{"formula": "PdPt2Sn4", "sg": "#8", "xc": "MACE-MPA-0 (machine-learned potential)", "VRH shear modulus G [GPa]": 28.39, "Young's modulus (Voigt–Reuss–Hill average) [GPa]": 77.44, "highest Gamma-point phonon wavenumber of the calculated cell [cm^-1]": 180.7, "alloy formation enthalpy from the C2/m parent compounds Pd3Sn4 and Pt3Sn4 [meV/atom]": -7.918, "Poisson's ratio from the Hill-averaged bulk and shear moduli": 0.364, "polycrystalline longitudinal sound velocity [km/s]": 3.498}
{"formula": "Sn2Ge9Si", "sg": "#156", "xc": "SevenNet-0 (machine-learned potential)", "VRH shear modulus G [GPa]": 10.57, "Young's modulus (Voigt–Reuss–Hill average) [GPa]": 29.37, "C11 [GPa]": 57.06, "C12 [GPa]": 35.89, "C13 [GPa]": 35.40, "C33 [GPa]": 70.35}